Relaxed structures from a DFT study of the Ga vacancy at the As core of the Lomer edge dislocation in GaAs (F-43m)

They can include metastable forms and reference structures, such as a clean host or a free molecule. Learned potentials proposed many of the starting structures, and made any amorphous part.

The defect in the dipole's cell (As280Ga279, charge -3), relaxed in r2SCAN:
559
Lattice="19.9079 -20.1493 -2.0116 19.9108 20.1493 1.9971 0 0 16.0337" pbc="T T T"
Ga 20.422 -12.337 -0.117
Ga 19.945 -17.987 -0.004
As 22.031 -16.554 -0.024
As 18.068 -16.503 -0.017
Ga 24.39 -12.283 -0.035
Ga 16.578 -12.142 -0.033
Ga 12.651 -11.973 -0.01
As 26.492 -10.884 -0.018
As 18.556 -10.754 -0.042
As 22.419 -10.82 -0.045
As 10.624 -10.675 -0.005
As 14.656 -10.679 -0.013
Ga 8.636 -6.676 -0.004
Ga 12.605 -6.678 -0.008
Ga 16.505 -6.582 -0.019
Ga 20.366 -6.512 -0.035
Ga 24.378 -6.481 -0.019
Ga 28.47 -6.378 -0.013
Ga 32.585 -6.374 -0.012
As 10.619 -5.364 -0.004
As 6.729 -5.226 -0.004
As 14.51 -5.228 -0.006
As 18.359 -5.046 -0.01
As 22.312 -5.04 -0.01
As 26.357 -4.976 -0.009
As 34.696 -4.971 -0.013
As 30.529 -4.851 -0.011
Ga 9.391 -1.232 -0.004
Ga 11.827 -1.236 -0.004
Ga 5.537 -0.815 -0.003
Ga 15.672 -0.826 -0.007
Ga 19.689 -0.752 -0.009
Ga 1.529 -0.729 -0.001
Ga 23.729 -0.708 -0.01
Ga 37.329 -0.68 -0.013
Ga 27.831 -0.623 -0.01
Ga 33.256 -0.607 -0.012
As 19.55 -19.404 1.996
Ga 18.302 -15.097 1.989
Ga 22.231 -15.143 1.987
As 20.32 -13.661 1.979
As 24.327 -13.733 1.985
As 16.487 -13.511 1.989
Ga 18.536 -9.392 1.969
Ga 22.441 -9.401 1.965
Ga 26.486 -9.402 1.986
Ga 30.517 -9.401 1.991
Ga 10.625 -9.333 1.999
Ga 14.639 -9.339 1.992
As 8.611 -8.019 2.001
As 12.632 -8.018 1.999
As 16.59 -7.939 1.995
As 20.468 -7.91 1.99
As 24.451 -7.939 1.989
As 28.505 -7.877 1.992
Ga 10.615 -4.03 1.999
Ga 6.842 -3.862 2
Ga 14.387 -3.868 1.998
Ga 18.16 -3.64 1.993
Ga 22.128 -3.614 1.992
Ga 26.224 -3.525 1.994
Ga 34.835 -3.513 1.992
Ga 30.539 -3.358 1.993
As 8.789 -2.513 1.999
As 12.439 -2.512 2
As 5.116 -2.217 2.001
As 16.11 -2.215 1.997
As 20.046 -2.154 1.996
As 24.055 -2.125 1.995
As 36.991 -2.112 1.989
As 28.228 -2.026 1.995
As 32.834 -2.015 1.991
Ga 8.154 1.919 1.999
Ga 13.033 1.915 1.998
Ga 4.028 2.11 2
Ga 17.173 2.096 1.996
Ga 21.191 2.14 1.996
Ga 25.136 2.198 1.996
Ga 35.941 2.217 1.994
Ga 28.804 2.682 1.993
Ga 32.276 2.69 1.992
As 10.604 3.112 1.998
As 6.221 3.477 1.993
As 14.986 3.467 1.998
As 19.095 3.581 1.997
As 23.071 3.631 1.996
As 26.775 3.927 1.994
As 34.293 3.942 1.986
As 30.534 4.281 1.992
Ga 8.577 7.725 1.995
Ga 12.623 7.722 1.998
Ga 16.706 7.865 1.998
Ga 20.704 7.897 1.996
Ga 24.601 8.005 1.995
Ga 28.522 8.17 1.993
As 10.609 9.245 1.998
As 14.628 9.266 1.998
As 18.689 9.334 1.998
As 22.612 9.392 1.995
As 26.509 9.467 1.994
Ga 24.645 13.585 1.994
Ga 16.765 13.685 1.999
Ga 20.772 13.676 1.997
As 18.823 15.124 1.997
As 22.786 15.11 1.996
Ga 19.942 -18.001 4.001
As 22.033 -16.564 3.999
As 18.07 -16.506 4.001
Ga 20.435 -12.271 4
Ga 24.409 -12.293 3.998
Ga 16.56 -12.149 4.003
Ga 12.646 -11.977 4.004
As 26.497 -10.886 3.997
As 18.539 -10.753 4.002
As 22.442 -10.813 3.998
As 10.623 -10.675 4.005
As 14.65 -10.677 4.003
Ga 8.636 -6.676 4.005
Ga 12.604 -6.678 4.004
Ga 16.503 -6.58 4.003
Ga 20.367 -6.503 4
Ga 24.371 -6.489 3.998
Ga 28.465 -6.382 3.996
Ga 32.582 -6.377 3.996
As 10.619 -5.363 4.004
As 6.729 -5.227 4.004
As 14.51 -5.228 4.004
As 18.357 -5.045 4.001
As 22.313 -5.039 4
As 26.351 -4.982 3.997
As 34.693 -4.974 3.995
As 30.525 -4.855 3.996
Ga 9.392 -1.234 4.003
Ga 11.828 -1.238 4.005
Ga 5.54 -0.821 4.007
Ga 15.673 -0.826 4.002
Ga 19.689 -0.752 4.001
Ga 1.532 -0.74 4.009
Ga 23.728 -0.707 3.999
Ga 37.324 -0.69 3.995
Ga 27.831 -0.621 3.997
Ga 33.246 -0.615 3.998
As 7.739 0.529 4.004
As 13.475 0.533 4.002
As 3.668 0.693 4.005
As 17.55 0.693 4.001
As 21.583 0.74 4
As 25.624 0.809 4
As 35.427 0.823 3.994
As 29.291 1.345 3.998
As 31.779 1.349 3.996
Ga 10.597 4.639 4.002
Ga 6.375 4.917 4.002
Ga 14.821 4.911 4.002
Ga 18.882 5.005 4.001
Ga 22.854 5.048 4
Ga 26.688 5.302 3.998
Ga 34.392 5.313 3.992
Ga 30.54 5.582 3.997
As 8.566 6.216 4.002
As 12.643 6.216 4.003
As 16.791 6.41 4.002
As 20.814 6.472 4.001
As 24.669 6.626 3.999
As 28.523 6.834 3.998
As 32.546 6.841 3.994
Ga 14.639 10.757 4.002
Ga 18.687 10.782 4.002
Ga 22.613 10.788 3.999
Ga 26.52 10.814 3.999
As 16.678 12.22 4.002
As 20.671 12.247 4
As 24.566 12.213 3.998
As 12.628 12.275 4.003
Ga 22.977 16.526 4
Ga 19.01 16.56 4.002
As 21.09 18.002 3.999
As 19.549 -19.404 6.007
Ga 18.302 -15.097 6.013
Ga 22.231 -15.143 6.011
As 20.32 -13.661 6.02
As 24.327 -13.733 6.011
As 16.488 -13.511 6.016
Ga 18.536 -9.392 6.035
Ga 22.442 -9.401 6.032
Ga 26.486 -9.402 6.009
Ga 30.517 -9.401 6.002
Ga 10.625 -9.332 6.01
Ga 14.64 -9.339 6.015
As 8.611 -8.019 6.01
As 12.633 -8.018 6.009
As 16.59 -7.939 6.011
As 20.468 -7.91 6.011
As 24.451 -7.938 6.007
As 28.505 -7.877 6.002
Ga 10.615 -4.03 6.009
Ga 6.843 -3.864 6.009
Ga 14.387 -3.869 6.01
Ga 18.16 -3.64 6.009
Ga 22.128 -3.614 6.007
Ga 26.224 -3.525 6.001
Ga 34.832 -3.515 6
Ga 30.537 -3.36 6
As 8.789 -2.512 6.008
As 12.44 -2.513 6.009
As 5.117 -2.22 6.011
As 16.11 -2.215 6.006
As 20.046 -2.154 6.005
As 24.055 -2.125 6.003
As 36.99 -2.116 5.999
As 28.228 -2.026 6
As 32.829 -2.02 6
Ga 8.159 1.914 6.01
Ga 13.035 1.913 6.007
Ga 4.034 2.099 6.011
Ga 17.173 2.096 6.005
Ga 21.191 2.14 6.005
Ga 25.135 2.198 6.004
Ga 35.931 2.213 5.999
Ga 28.803 2.682 6.002
Ga 32.272 2.687 6.001
As 10.605 3.111 6.008
As 6.225 3.472 6.009
As 14.986 3.467 6.007
As 19.095 3.581 6.005
As 23.07 3.631 6.005
As 26.775 3.928 6.002
As 34.289 3.941 6.001
As 30.533 4.281 6.002
Ga 8.581 7.72 6.008
Ga 12.623 7.721 6.008
Ga 16.706 7.865 6.006
Ga 20.703 7.897 6.005
Ga 24.601 8.005 6.004
Ga 28.521 8.17 6.003
As 10.608 9.244 6.008
As 14.627 9.265 6.007
As 18.688 9.334 6.006
As 22.612 9.392 6.004
As 26.508 9.467 6.003
Ga 24.645 13.584 6.003
Ga 16.764 13.683 6.007
Ga 20.772 13.674 6.005
As 18.822 15.122 6.005
As 22.786 15.108 6.003
Ga 19.945 -17.987 8.006
As 22.031 -16.555 8.022
As 18.069 -16.502 8.02
Ga 24.39 -12.283 8.032
Ga 16.578 -12.142 8.038
Ga 12.651 -11.973 8.018
As 26.493 -10.884 8.013
As 18.557 -10.754 8.047
As 22.419 -10.819 8.041
As 10.625 -10.675 8.014
As 14.656 -10.679 8.019
Ga 8.637 -6.676 8.015
Ga 12.605 -6.678 8.016
Ga 16.505 -6.583 8.025
Ga 20.366 -6.512 8.036
Ga 24.378 -6.481 8.014
Ga 28.469 -6.379 8.007
Ga 32.584 -6.375 8.005
As 10.619 -5.364 8.013
As 6.729 -5.227 8.014
As 14.511 -5.228 8.014
As 18.359 -5.046 8.012
As 22.312 -5.04 8.01
As 26.357 -4.975 8.004
As 34.695 -4.973 8.005
As 30.528 -4.852 8.005
Ga 9.392 -1.234 8.013
Ga 11.828 -1.237 8.013
Ga 5.54 -0.821 8.015
Ga 15.673 -0.826 8.011
Ga 19.689 -0.753 8.011
Ga 1.532 -0.74 8.015
Ga 23.729 -0.708 8.008
Ga 37.324 -0.69 8.002
Ga 27.83 -0.623 8.006
Ga 33.246 -0.615 8.002
As 7.739 0.529 8.016
As 13.475 0.534 8.011
As 3.668 0.693 8.018
As 17.55 0.693 8.009
As 21.583 0.739 8.008
As 25.625 0.809 8.008
As 35.427 0.823 8.003
As 29.29 1.344 8.006
As 31.778 1.349 8.007
Ga 10.597 4.639 8.013
Ga 6.375 4.917 8.017
Ga 14.821 4.911 8.011
Ga 18.882 5.005 8.01
Ga 22.854 5.048 8.009
Ga 26.688 5.302 8.007
Ga 34.392 5.313 8.01
Ga 30.54 5.582 8.007
As 8.567 6.217 8.015
As 12.643 6.216 8.012
As 16.792 6.41 8.011
As 20.815 6.472 8.009
As 24.669 6.626 8.008
As 28.523 6.835 8.007
As 32.547 6.841 8.008
Ga 14.639 10.757 8.012
Ga 18.687 10.781 8.011
Ga 22.613 10.788 8.008
Ga 26.52 10.815 8.008
As 16.677 12.22 8.011
As 20.671 12.247 8.009
As 24.566 12.213 8.008
As 12.628 12.275 8.012
Ga 22.978 16.522 8.009
Ga 19.01 16.556 8.01
As 21.09 17.996 8.009
Ga 20.423 -12.336 8.117
As 19.548 -19.391 10.017
Ga 22.132 -15.063 10.009
Ga 18.398 -15.034 9.995
As 24.302 -13.723 10.035
As 16.511 -13.512 10.04
Ga 26.488 -9.391 10.021
Ga 30.521 -9.397 10.011
Ga 10.627 -9.332 10.02
Ga 14.649 -9.334 10.031
As 8.612 -8.02 10.019
As 12.635 -8.021 10.018
As 16.606 -7.949 10.021
As 20.467 -7.936 10.02
As 24.456 -7.931 10.008
As 28.512 -7.872 10.01
Ga 10.614 -4.029 10.018
Ga 6.842 -3.862 10.018
Ga 14.386 -3.867 10.018
Ga 18.159 -3.641 10.019
Ga 22.131 -3.615 10.016
Ga 26.226 -3.525 10.01
Ga 34.835 -3.512 10.009
Ga 30.54 -3.357 10.01
As 8.789 -2.512 10.017
As 12.438 -2.511 10.017
As 5.116 -2.216 10.021
As 16.11 -2.214 10.015
As 20.046 -2.156 10.014
As 24.056 -2.125 10.012
As 36.991 -2.111 10.009
As 28.23 -2.025 10.01
As 32.834 -2.014 10.01
Ga 8.155 1.919 10.021
Ga 13.033 1.915 10.016
Ga 4.028 2.11 10.023
Ga 17.173 2.096 10.014
Ga 21.191 2.14 10.013
Ga 25.136 2.198 10.013
Ga 35.942 2.217 10.003
Ga 28.804 2.681 10.011
Ga 32.276 2.69 10.011
As 10.604 3.112 10.018
As 6.222 3.477 10.025
As 14.985 3.467 10.016
As 19.095 3.581 10.014
As 23.071 3.63 10.013
As 26.776 3.927 10.011
As 34.294 3.942 10.016
As 30.534 4.28 10.011
Ga 8.577 7.725 10.022
Ga 12.623 7.722 10.017
Ga 16.707 7.865 10.015
Ga 20.704 7.897 10.014
Ga 24.602 8.005 10.012
Ga 28.522 8.171 10.012
As 10.609 9.245 10.018
As 14.628 9.266 10.016
As 18.689 9.334 10.015
As 22.613 9.392 10.013
As 26.509 9.467 10.012
Ga 24.645 13.585 10.012
Ga 16.765 13.683 10.016
Ga 20.773 13.674 10.014
As 18.823 15.122 10.015
As 22.786 15.108 10.014
Ga 18.532 -9.448 10.144
Ga 22.465 -9.425 10.113
As 20.3 -13.53 10.231
Ga 19.941 -17.962 12.018
As 18.079 -16.462 12.018
As 22.023 -16.535 12.016
Ga 24.32 -12.19 12.015
Ga 16.696 -12.064 12.02
Ga 12.67 -11.969 12.021
As 18.825 -10.945 12.02
As 22.25 -10.919 12.015
As 26.495 -10.882 12.015
As 10.633 -10.679 12.021
As 14.687 -10.695 12.02
Ga 8.636 -6.676 12.022
Ga 12.603 -6.676 12.02
Ga 16.498 -6.583 12.02
Ga 20.369 -6.518 12.017
Ga 24.381 -6.485 12.015
Ga 28.471 -6.376 12.014
Ga 32.586 -6.373 12.013
As 10.617 -5.363 12.021
As 6.728 -5.226 12.022
As 14.508 -5.225 12.021
As 18.358 -5.049 12.018
As 22.314 -5.042 12.016
As 26.358 -4.975 12.015
As 34.697 -4.971 12.013
As 30.531 -4.85 12.014
Ga 9.391 -1.232 12.022
Ga 11.827 -1.236 12.022
Ga 5.537 -0.816 12.024
Ga 15.672 -0.826 12.019
Ga 19.689 -0.753 12.018
Ga 1.529 -0.729 12.025
Ga 23.73 -0.708 12.016
Ga 37.329 -0.68 12.011
Ga 27.831 -0.623 12.015
Ga 33.256 -0.607 12.014
As 7.737 0.53 12.024
As 13.474 0.535 12.02
As 3.665 0.699 12.028
As 17.55 0.693 12.018
As 21.583 0.739 12.017
As 25.625 0.809 12.017
As 35.436 0.836 12.016
As 29.292 1.343 12.015
As 31.78 1.35 12.015
Ga 10.592 4.644 12.022
Ga 6.35 4.94 12.027
Ga 14.821 4.912 12.02
Ga 18.882 5.005 12.018
Ga 22.855 5.047 12.017
Ga 26.689 5.302 12.016
Ga 34.415 5.329 12.018
Ga 30.544 5.584 12.016
As 8.562 6.219 12.025
As 12.644 6.217 12.021
As 16.792 6.41 12.019
As 20.815 6.472 12.018
As 24.67 6.625 12.016
As 28.525 6.834 12.016
As 32.552 6.838 12.016
Ga 14.642 10.758 12.02
Ga 18.688 10.782 12.019
Ga 22.614 10.788 12.017
Ga 26.521 10.814 12.017
As 16.68 12.22 12.02
As 20.672 12.248 12.018
As 24.567 12.213 12.017
As 12.633 12.277 12.021
Ga 22.977 16.526 12.018
Ga 19.01 16.56 12.019
As 21.09 18.002 12.019
As 20.299 -13.53 13.8
Ga 18.531 -9.447 13.894
Ga 22.464 -9.425 13.918
As 19.548 -19.391 14.019
Ga 22.131 -15.062 14.023
Ga 18.398 -15.035 14.043
As 24.301 -13.723 13.995
As 16.511 -13.513 14
Ga 26.488 -9.391 14.008
Ga 30.521 -9.397 14.016
Ga 10.627 -9.332 14.023
Ga 14.648 -9.334 14.009
As 8.612 -8.02 14.026
As 12.635 -8.021 14.023
As 16.605 -7.949 14.019
As 20.467 -7.936 14.014
As 24.455 -7.932 14.021
As 28.512 -7.872 14.019
Ga 10.614 -4.029 14.025
Ga 6.841 -3.861 14.026
Ga 14.386 -3.866 14.024
Ga 18.159 -3.641 14.017
Ga 22.131 -3.615 14.017
Ga 26.226 -3.524 14.018
Ga 34.838 -3.51 14.017
Ga 30.542 -3.355 14.018
As 8.789 -2.512 14.026
As 12.438 -2.511 14.026
As 5.116 -2.216 14.028
As 16.11 -2.214 14.023
As 20.046 -2.155 14.021
As 24.057 -2.125 14.021
As 36.993 -2.108 14.016
As 28.23 -2.025 14.02
As 32.837 -2.013 14.018
Ga 8.149 1.924 14.027
Ga 13.031 1.916 14.024
Ga 4.013 2.127 14.028
Ga 17.173 2.096 14.022
Ga 21.192 2.14 14.021
Ga 25.136 2.198 14.021
Ga 35.966 2.242 14.015
Ga 28.805 2.681 14.019
Ga 32.279 2.692 14.018
As 10.602 3.114 14.025
As 6.217 3.48 14.026
As 14.985 3.468 14.024
As 19.095 3.581 14.022
As 23.071 3.63 14.022
As 26.776 3.927 14.019
As 34.294 3.943 14.018
As 30.535 4.28 14.019
Ga 8.577 7.736 14.025
Ga 12.627 7.725 14.024
Ga 16.709 7.866 14.023
Ga 20.705 7.897 14.022
Ga 24.604 8.005 14.02
Ga 28.527 8.172 14.019
As 10.616 9.247 14.025
As 14.632 9.267 14.024
As 18.691 9.334 14.023
As 22.614 9.392 14.021
As 26.511 9.466 14.02
Ga 24.645 13.586 14.02
Ga 16.766 13.685 14.024
Ga 20.773 13.676 14.022
As 18.823 15.124 14.023
As 22.786 15.11 14.022
As 7.737 0.53 16.03
As 13.474 0.534 16.028
As 3.665 0.699 16.029
As 17.55 0.693 16.026
As 21.583 0.739 16.025
As 25.625 0.809 16.026
As 35.436 0.836 16.015
As 29.292 1.343 16.024
As 31.78 1.35 16.022
Ga 10.591 4.644 16.028
Ga 6.349 4.941 16.025
Ga 14.821 4.912 16.027
Ga 18.882 5.005 16.026
Ga 22.855 5.048 16.025
Ga 26.689 5.303 16.023
Ga 34.414 5.329 16.017
Ga 30.544 5.584 16.021
As 8.561 6.219 16.026
As 12.643 6.216 16.028
As 16.792 6.41 16.027
As 20.815 6.472 16.026
As 24.67 6.625 16.024
As 28.524 6.834 16.023
As 32.552 6.839 16.02
Ga 14.642 10.759 16.028
Ga 18.688 10.782 16.027
Ga 22.614 10.789 16.025
Ga 26.521 10.815 16.024
As 16.68 12.221 16.028
As 20.672 12.248 16.026
As 24.567 12.213 16.024
As 12.633 12.277 16.029
Ga 22.976 16.528 16.026
Ga 19.01 16.563 16.027
As 21.09 18.005 16.026
